Simulation summary

AcZn₂VN₄ (space group No. 121), under uniaxial strain of +1% in the [001] direction by r2SCAN → atomic volume 13.3 Å³ per atom
LiO₂Cl (space group No. 63), at 2 gigapascals by rev-vdW-DF2 (remark: doubtful: the differences between the cells may be largely numerical noise or rounding) → wavenumber of the lowest-lying optical phonon at the Brillouin zone centre (negative if imaginary) 48.36 cm-1
La3Zn2Si (space group P4/mmm) by r2SCAN → ρλ along the c-axis 30.81 10⁻¹⁶ Ω m²
AgCu2AlO4 (space group I-42m) by HSE06 → ΔHf -1.24 eV atom⁻¹